r2SCAN meta-GGA predicts that SmPt2Si2 [P4/nmm] has a width of hyperbolic range of 0.00 eV and a mean interband ε2 from 800 to 2500 nm of 25.